{"compound": "Mn₃GeO₅", "space_group": "No. 21", "method": "r²SCAN+U", "calculated band gap [eV]": 1.39}
{"compound": "CaTa₂O₅Cl₂", "space_group": "No. 139", "method": "HSE06", "calculated band gap [eV]": 3.52}
{"compound": "Na₃POS₃", "space_group": "No. 36", "method": "HSE06", "calculated band gap [eV]": 4.08}
{"compound": "AgZrIO₆", "space_group": "No. 149", "method": "HSE06+D3", "calculated band gap [eV]": 2.20}
{"compound": "CsCuThTe₃", "space_group": "No. 63", "method": "HSE06", "calculated band gap [eV]": 1.71}
{"compound": "Tl₅Se₂I", "space_group": "No. 140", "method": "DD-r²SCANH with spin-orbit coupling", "calculated band gap [eV]": 1.08}
{"compound": "Sc2PtSi", "space_group": "Fm-3m", "method": "r²SCAN", "calculated band gap [eV]": 0.00}
{"compound": "Eu₂MgF₆", "space_group": "No. 147", "method": "r²SCAN", "calculated band gap [eV]": 1.30}
{"compound": "ClF3", "space_group": "C2/m", "method": "r²SCAN+rVV10", "calculated band gap [eV]": 2.65}
{"compound": "LaAu₂GeSi", "space_group": "No. 107", "method": "r²SCAN", "calculated band gap [eV]": 0.00}
{"compound": "rutile VO₂", "space_group": "No. 136", "lab value": "VO2 (monoclinic): band gap = 0.7 eV (semiconducting phase below 68 C)", "method": "r²SCAN+U+rVV10", "calculated band gap [eV]": 0.45}
{"compound": "LuSeF", "space_group": "No. 11", "method": "r²SCANh", "calculated band gap [eV]": 3.18}